Computed values

Formula & Symmetry & Case & Theory & Mean distance from Cu to its 6 nearest neighbours [Å] & Mean distance from Au to its 6 nearest neighbours [Å] \\
\hline
CaCuAuSn2 & P2/m & 1 + 1 superlattice & r²SCAN & 2.691 & 2.705 \\